Within HSE, tetragonal MgO3Zr (P4mm, No. 99) (in the MgTiO3 lattice) is found to have a computed E_gap of 3.36 eV. Within HSE06+D3(BJ), monoclinic NSbSe (P2_1/c, No. 14) is found to have a computed E_gap of 1.50 eV. Within HSE, orthorhombic ordered CdS0.75Te0.25 (Cmmm, No. 65) is found to have a computed E_gap of 0.00 eV. orthorhombic Ag3La4Rh (Pmm2, No. 25) (-0.75% (100) biaxial strain) was studied in HSE, where its computed E_gap equals 0.00 eV. Within HSE, tetragonal AlRu2Ti3 (P4/mmm, No. 123) is found to have a computed E_gap of 0.00 eV. Within rSCAN, L10 AgAu is found to have a computed E_gap of 0.00 eV. monoclinic Ge2I6Sr (C2/m, No. 12) (+1% (001) biaxial strain) was studied in mBEEF, where its computed E_gap equals 2.57 eV. Within vdW-DF2, tetragonal InMnNZn2 (P4/mmm, No. 123) is found to have a computed E_gap of 0.00 eV. Within rev-vdW-DF2, monoclinic ordered PbAgBiSe1.5S1.5 (Pm, No. 6) is found to have a computed E_gap of 0.89 eV. TaAl (Pm-3m) was studied in r²SCAN, where its computed E_gap equals 0.00 eV. As measured, TaAl (phase not stated) has a band gap of 0 eV (metallic, no gap). hexagonal BMg2N3Zn (P6_3/mmc, No. 194) (-2.25% (0001) biaxial strain, out-of-plane dimension fixed) was studied in DD-PBE0, where its computed E_gap equals 2.56 eV. Within SCAN+rVV10, 3R-AgInO2 is found to have a computed E_gap of 0.62 eV. In experiments on it, the band gap is 1.9 eV (α, delafossite).